Calculated properties

As substituting for N in NH4At [P-43m] (1 in 8) was studied in r²SCAN, where its substitution energy E_sub equals 3.00 eV.